First-principles data

Within BLYP, zirconium silicate (space group P2) (remark: doubtful: it includes the strain energy of another functional's geometry) is found to have a formation enthalpy of -3.1 eV/atom. In experiments on ZrSiO4 (zircon, I41/amd), the formation enthalpy is -2023.8 kJ/mol (298 K).

Al3B5Ge (space group Amm2) was studied in r2SCAN+D3(BJ) (remark: doubtful: it includes the strain energy of another functional's geometry), where its formation enthalpy equals 0.3 eV/atom.

LaLuY2O6 (space group P3m1) was studied in GGA-PBE, where its formation enthalpy equals -3.5 eV/atom.

Within AM05, MgZr2N3Cl (space group P4/mmm) is found to have a formation enthalpy of -1.7 eV/atom.

CsNC (space group Amm2) was studied in PBEsol+D3(BJ), where its formation enthalpy equals -0.3 eV/atom. Measurements on CsNC (Pm-3m) find a formation enthalpy of -27 kcal/mol, or -0.39 eV/atom (298 K).

Within LDA, LiPbSi (space group P63/mmc) is found to have a formation enthalpy of 0.1 eV/atom.

Sr3InMnO6 (space group C2/c) was studied in PBE+U, where its formation enthalpy equals -2.6 eV/atom.

Within GGA-PBE, YPt2Pb2 (space group I4/mmm) is found to have a formation enthalpy of -0.2 eV/atom.

Within GGA-PBE, CaVS3 (space group P4mm) (magnetic ordering: ferromagnetic) is found to have a formation enthalpy of -1.1 eV/atom.

Al5GaN6 (space group P31m) was studied in GGA-PBEsol (remark: doubtful: it includes the strain energy of another functional's geometry), where its formation enthalpy equals -1.3 eV/atom.

Within GGA-PBE, SiSn (space group Fm-3m) is found to have a formation enthalpy of 0.3 eV/atom.

A 2D slab of InGaSe2 was studied in MS2, where its formation enthalpy equals -0.5 eV/atom.